Calculated properties

[r2SCAN shifted to the HSE06 gap] ZnGaAsS (R3m): theoretical onset above band gap = 0.12 eV, onset of direct absorption at 10 per μm = 3.11 eV, direct absorption at 589 nm = 1.2 per μm, efficiency of an ideal solar cell 0.5 μm thick by direct absorption = 19.4 %
[r2SCAN+rVV10 shifted to the HSE06 gap] RbPuCl5 (C2/c): theoretical onset above band gap = 0.16 eV, onset of direct absorption at 10 per μm = 4.01 eV, direct absorption at 589 nm = 0.00 per μm, efficiency of an ideal solar cell 0.5 μm thick by direct absorption = 8.4 %
[r2SCAN+rVV10 shifted to the HSE06 gap] C9H9CuNO2S (P-1): theoretical onset above band gap = 0.07 eV, onset of direct absorption at 10 per μm = 2.71 eV, direct absorption at 589 nm = 0.00 per μm, efficiency of an ideal solar cell 0.5 μm thick by direct absorption = 7.9 %
[r2SCAN shifted to the HSE06 gap] Ca2PdNbO6 (P21/m): theoretical onset above band gap = 0.28 eV, onset of direct absorption at 10 per μm = 2.16 eV, direct absorption at 589 nm = 5.1 per μm, efficiency of an ideal solar cell 0.5 μm thick by direct absorption = 21.6 %
[r2SCAN+U shifted to the HSE06 gap] marokite-type Mn3O4: theoretical onset above band gap = 0.05 eV, onset of direct absorption at 10 per μm = 2.75 eV, direct absorption at 589 nm = 0.00 per μm, efficiency of an ideal solar cell 0.5 μm thick by direct absorption = 10.7 %
[r2SCAN shifted to the HSE06 gap] AgAsOSe (P2_1): theoretical onset above band gap = 0.08 eV, onset of direct absorption at 10 per μm = 2.78 eV, direct absorption at 589 nm = 0.00 per μm, efficiency of an ideal solar cell 0.5 μm thick by direct absorption = 18.3 %
[r2SCAN+rVV10 shifted to the HSE06 gap] Ba3TaAs3O (Pnma): theoretical onset above band gap = 0.20 eV, onset of direct absorption at 10 per μm = 2.06 eV, direct absorption at 589 nm = 13 per μm, efficiency of an ideal solar cell 0.5 μm thick by direct absorption = 23.5 %
[r2SCAN+rVV10 shifted to the HSE06 gap] Pb2IrBr8 (P-1): theoretical onset above band gap = 0.06 eV, onset of direct absorption at 10 per μm = 0.74 eV, efficiency of an ideal solar cell 0.5 μm thick by direct absorption = 21.3 %
[r2SCAN shifted to the HSE06 gap] AuAlS2 (P2/c): theoretical onset above band gap = 0.88 eV, onset of direct absorption at 10 per μm = 2.92 eV, direct absorption at 589 nm = 0.00 per μm, efficiency of an ideal solar cell 0.5 μm thick by direct absorption = 9.6 %
[r2SCAN shifted to the HSE06 gap] AgRhS2 (P2_1/m): theoretical onset above band gap = 0.31 eV, onset of direct absorption at 10 per μm = 2.13 eV, direct absorption at 589 nm = 9.3 per μm, efficiency of an ideal solar cell 0.5 μm thick by direct absorption = 19.0 %
[r2SCAN+rVV10 shifted to the HSE06 gap] Cs2RbRhO2 (Pnnm): theoretical onset above band gap = 0.09 eV, onset of direct absorption at 10 per μm = 3.22 eV, direct absorption at 589 nm = 0.00 per μm, efficiency of an ideal solar cell 0.5 μm thick by direct absorption = 7.1 %
[r2SCAN+rVV10 shifted to the HSE06 gap] Tl2TeI2Br4 (I4/m): theoretical onset above band gap = 0.33 eV, onset of direct absorption at 10 per μm = 2.63 eV, direct absorption at 589 nm = 0.00 per μm, efficiency of an ideal solar cell 0.5 μm thick by direct absorption = 8.9 %